First-principles data

r²SCAN with a full core hole predicts that a hydroxyl's O at interstitial H (charge +1) in amorphous Ga-Zn mixed oxide with a molar Ga-to-Zn ratio of 1:2 (remark: such values missed their lab check; a learned potential made the glass; most sites include a lasting rearrangement of the glass) has a spectral centroid Ec of the O K-edge absorption over 528–548 eV at 1 eV broadening, calibrated using the measured ZnO peak and averaged over the 7 sites with 1 Ga + 1 Zn coordination of 539.48 eV, a spectral centroid Ec of the O K-edge absorption over 528–548 eV at 1 eV broadening, calibrated using the measured ZnO peak and averaged over the 6 sites with 1 Ga + 2 Zn coordination of 539.60 eV, a 3-site mean of the normalised first moment M1/M0 of the O K-edge XAS for absorbers bonded to 2 Zn (528–548 eV integration window, 1 eV broadening, calibrated against the measured ZnO peak) of 539.49 eV, a 9-site mean of the normalised first moment M1/M0 of the O K-edge XAS for absorbers bonded to 3 Zn (528–548 eV integration window, 1 eV broadening, calibrated against the measured ZnO peak) of 539.34 eV, an O K-edge XANES onset energy shift with respect to the same atom in the defect-free host, 27-site average of 1.75 eV and an edge-onset shift ΔE in the O K-edge absorption spectrum versus the same atom in the defect-free host, lowest of 27 sites of 1.07 eV.
r²SCAN with a full core hole gives the O atom (of those within 4 Å) whose 1s level changes most at an O vacancy (charge 0) in a-InGaZnO₄ (low density, 4.75 g/cc) (remark: such values missed their lab check; a learned potential made the glass; some sites aren't minima in HSE06; some sites include a lasting rearrangement of the glass) a spectral centroid Ec of the O K-edge absorption over 528–548 eV at 1 eV broadening, calibrated using the measured ZnO peak and averaged over the 5 sites with 2 In + 1 Zn coordination of 538.36 eV, an O K-edge NEXAFS centroid position (528 to 548 eV, broadened by 1 eV, energy axis calibrated on the experimental ZnO peak, mean of the 6 absorbing sites with a first coordination shell of 1 In, 1 Ga and 1 Zn) of 538.46 eV, an O K-edge XANES onset energy shift with respect to the same atom in the defect-free host, 32-site average of -0.42 eV, an edge-onset shift ΔE in the O K-edge absorption spectrum versus the same atom in the defect-free host, lowest of 32 sites of -1.38 eV, an O K-edge absorption onset shift relative to the same atom without the defect, maximum over 32 sites of 0.25 eV and an O K-edge onset shift std. dev. (1σ, 32 sites) of 0.40 eV.
LAK with a full core hole on r²SCAN geometries predicts that a hydroxyl's O at interstitial H (charge +1) in amorphous In-Ga-Zn oxide (In:Ga:Zn = 1:1:4) (remark: such values missed their lab check; a learned potential made the glass; most sites include a lasting rearrangement of the glass) has a spectral centroid Ec of the O K-edge absorption over 528–548 eV at 1 eV broadening, calibrated using the measured ZnO peak and averaged over the 6 sites with 1 In + 2 Zn coordination of 539.53 eV, a 5-site mean of the normalised first moment M1/M0 of the O K-edge XAS for absorbers bonded to 3 Zn (528–548 eV integration window, 1 eV broadening, calibrated against the measured ZnO peak) of 539.40 eV, an O K-edge XANES onset energy shift with respect to the same atom in the defect-free host, 23-site average of 1.85 eV, an edge-onset shift ΔE in the O K-edge absorption spectrum versus the same atom in the defect-free host, lowest of 23 sites of 1.25 eV, an O K-edge absorption onset shift relative to the same atom without the defect, maximum over 23 sites of 2.50 eV and an O K-edge onset shift std. dev. (1σ, 23 sites) of 0.27 eV.
r²SCAN with a full core hole predicts that the O atom (of those within 4 Å) whose 1s level changes most at an O vacancy (charge 0) in am-In₂O₃ (remark: such values missed their lab check; a learned potential made the glass; most sites may ionize in a larger cell; some sites aren't minima in HSE06; some sites include a lasting rearrangement of the glass) has a centre of gravity of the oxygen K-edge absorption spectrum over 528–548 eV, with 1 eV broadening and calibration to the measured peak of ZnO, averaged across 21 sites of 538.14 eV, a spectral centre of mass of the O K-edge absorption (528 to 548 eV, 1 eV smearing, calibrated using the measured peak of ZnO, minimum among 21 sites) of 537.64 eV, a highest of 21 site-resolved oxygen K-edge absorption centroids (taken from 528 to 548 eV, spectra broadened by 1 eV and calibrated to the experimental ZnO peak) of 538.59 eV, an O K-edge NEXAFS centroid variability between sites (1 SD, n = 21) of 0.25 eV, a 8-site mean of the normalised first moment M1/M0 of the O K-edge XAS for absorbers bonded to 3 In (528–548 eV integration window, 1 eV broadening, calibrated against the measured ZnO peak) of 538.20 eV and a 13-site mean of the normalised first moment M1/M0 of the O K-edge XAS for absorbers bonded to 4 In (528–548 eV integration window, 1 eV broadening, calibrated against the measured ZnO peak) of 538.11 eV.